Computed values

Compound & Symmetry & Case & Theory & Remark & Result & expt. \\
\hline
Au gate on a-Al2O3 & - & - & r2SCAN with HSE06 band edges & a learned potential made the glass; doubtful & Schottky barrier to the valence band 3.17 eV & - \\
BN(100) (F-43m) with a Ti3AlN(100) (Pm-3m) overlayer, lattice match 2 & - & - & r2SCAN+rVV10 & - & closest atomic contact across the interface 1.98 Å; interface dipole Δ -2.95 eV & - \\
Pnnm CrB4(101) on Fm-3m CaS(100) & - & - & r2SCAN+rVV10 & this method failed a lab check: work of separation & W_sep 0.812 J/m2 & - \\
YRe4Si2 & Cmmm & - & r2SCAN & - & atomic volume 16.6 Å³ per atom & - \\
MgCl2(0001) (P-3m1)/Cu2CdSiS4(010) (Pmn2_1) stack & - & - & r2SCAN+rVV10 with HSE06 band edges & - & valence band offset (film relative to the substrate) -3.11 eV; conduction band offset (film relative to the substrate) 1.53 eV & - \\
MgTe0.75Se0.25/MgSe0.8125S0.1875 heterojunction, coherently strained to (001)-oriented GaSb & - & - & HSE06 + spin-orbit coupling & - & conduction band offset (second layer relative to the first layer) -0.390 eV; valence band offset (first layer relative to the second layer) 1.01 eV; calculated bandgap of the first layer 2.76 eV; calculated bandgap of the second layer 3.38 eV & - \\
MgTe0.125S0.875/Cd0.5Zn0.5Se heterojunction, coherently strained to (001)-oriented Zn0.875Cd0.125Se & - & - & HSE06 + spin-orbit coupling & - & conduction band offset (second layer relative to the first layer) -1.02 eV; valence band offset (first layer relative to the second layer) -0.689 eV; calculated bandgap of the first layer 3.43 eV; calculated bandgap of the second layer 1.72 eV & - \\
ThPa3Hf2Si2N4 & I-4m2 & - & r2SCAN & - & density 12.03 g cm⁻³; energy above the convex hull of competing phases 52 meV atom⁻¹; cohesive energy 6.95 eV per atom; electronic DOS g(E_F) 0.47 per eV per atom & - \\
CdTe(110) (F-43m) with a Zr3GeO8(101) (I-42m) overlayer & - & - & r2SCAN+rVV10 & - & W_sep 0.713 J/m2; closest atomic contact across the interface 2.21 Å & - \\
Fm-3m KBr(100) on P4/nmm PrOI(001) & - & - & r2SCAN+rVV10 with HSE06 band edges & 4f levels left out & valence band offset (film relative to the substrate) 0.281 eV; conduction band offset (film relative to the substrate) 1.48 eV & - \\
RbN3(112) (I4/mcm) with a BaS(100) (Fm-3m) overlayer, lattice match 3 & - & - & r2SCAN+rVV10 & - & W_sep 0.389 J/m2; closest atomic contact across the interface 2.83 Å; interface dipole Δ 0.676 eV & - \\
Cs2SnCl6(111) (Fm-3m) with a Fe(111) (Im-3m) overlayer & - & - & r2SCAN+rVV10 & this method failed a lab check: work of separation & W_sep 1.36 J/m2 & - \\
1L-PtSeS/1L-PdS2 & - & - & HSE06 with r2SCAN's spin-orbit shift & - & calculated bandgap of the bottom layer 2.21 eV; calculated bandgap of the top layer 2.11 eV & - \\
K on top of InGaAs2(001) & - & - & r2SCAN with HSE06 band edges & this method failed a lab check: a barrier's change between two contacts on one III–V crystal; this method failed a lab check: a barrier's change between two nitrides or other such compounds on Si or Ge & Schottky barrier to the conduction band -0.192 eV; Schottky barrier to the valence band 0.711 eV & - \\
Hf6BSb2 & P-62m & (10-10) surface & r2SCAN & - & E_vac − E_F 4.05 eV & - \\
ZnS(110) (F-43m)/Bi2GeO5(100) (Cmc2_1) stack, lattice match 2 & - & - & r2SCAN+rVV10 with HSE06 band edges & - & valence band offset (film relative to the substrate) 1.25 eV; conduction band offset (film relative to the substrate) 1.12 eV & - \\
Fe(110)–ζ-Fe2N-structured V2C(111) interface & - & - & r2SCAN+rVV10 & - & W_sep 4.02 J/m2; adhesion energy W_ad (capped at twice the metal's surface energy) 4.02 J/m2; wetting angle 65.5 deg; interface distance d_int 0.947 Å & - \\
YPO4(100) (I4_1/amd)/ScVO4(100) (I4_1/amd) stack & - & - & r2SCAN+rVV10 with HSE06 band edges & - & valence band offset (film relative to the substrate) -0.298 eV; conduction band offset (film relative to the substrate) 3.43 eV & - \\
ZrN on top of SiGe(001) & - & - & r2SCAN with HSE06 band edges & this method failed a lab check: a barrier's change between two nitrides or other such compounds on Si or Ge & Schottky barrier to the conduction band 0.688 eV; Schottky barrier to the valence band 0.346 eV & - \\
Au(111) (Fm-3m)/Y2O3(110) (Ia-3) interface & - & - & r2SCAN+rVV10 with HSE06 band edges & this method failed a lab check: a barrier's change between two metals on one substrate & Schottky barrier to the conduction band 3.27 eV; Schottky barrier to the valence band 2.41 eV & - \\
CaF2(111) (Fm-3m)/GaP(111)B (F-43m) stack, lattice match 2 & - & - & r2SCAN+rVV10 with HSE06 band edges & - & valence band offset (film relative to the substrate) -5.14 eV; conduction band offset (film relative to the substrate) 2.14 eV & - \\
HfO2(100) (P4_2/nmc)/GaN(110) (F-43m) stack & - & - & r2SCAN+rVV10 with HSE06 band edges & - & valence band offset (film relative to the substrate) -1.29 eV; conduction band offset (film relative to the substrate) 2.01 eV & the interface of GaN with HfO2: valence band offset 0.3 eV (in size), conduction band offset 2.5 eV (HfO2's edge is the higher, plasma oxidation of Hf, XPS) \\
TiIr3(110) (Pm-3m)/ZnS(110) (F-43m) interface & - & - & r2SCAN+rVV10 with HSE06 band edges & this method failed a lab check: a barrier's change between two metals on one substrate & Schottky barrier to the conduction band 1.42 eV; Schottky barrier to the valence band 1.98 eV & - \\
Ti19Si8 & Cmmm & - & r2SCAN & - & density 4.43 g cm⁻³; energy above the convex hull of competing phases 20 meV atom⁻¹; cohesive energy 5.29 eV per atom; electronic DOS g(E_F) 0.43 per eV per atom & - \\